crystal  symmetry  functional  net magnetic moment μ [μB/atom]
CsBaIrH6  P6_3mc  r²SCAN  0.0
NaGaGe  P4/nmm  r²SCAN  0.0
CsRhPd2Sb2  P-3m1  PBEsol  0.0
KCu4AuS2  P4/mmm  r²SCAN  0.0
Ba2Mn2AuP3  P3m1  r2SCAN+rVV10  0.0
Sr3Ag2  R-3  r2SCAN+rVV10  0.0
NaCuAs  P6_3/mmc  PBE  0.0
RbNa2CuCl4  Cmcm  r²SCAN  0.0
Y2C (diyttrium carbide)  R-3m  PBEsol  0.1
ZnInSbTe  Pmn2_1  r2SCAN+rVV10  0.0
BaNbO2N  Pmc2_1  PBEsol  0.0
NaAuTe  Pnma  r²SCAN  0.0
AgPbF  F-43m  r²SCAN  0.0
Cs3Rb(TeO3)2  P321  r2SCAN+rVV10  0.0
CdAlCl4  C2/m  r2SCAN+rVV10  0.0
KAuTe  P6_3/mmc  r2SCAN+rVV10  0.0
MgBe2Cl6  C2  r2SCAN+rVV10  0.0
K2Na(BF4)F2  I-42m  r²SCAN  0.0
perovskite-type Sc3InB  -  LDA  0.0
HfZrO2Se2  R3  r²SCAN  0.0
NaLi2Cu2P2  P6_3mc  r²SCAN  0.0
RbAsO2 (rubidium metaarsenite)  I-4  r²SCAN  0.0
antifluorite dirhodium phosphide  -  PBEsol  0.0
SrMg3Hg  P4/nmm  PBEsol  0.0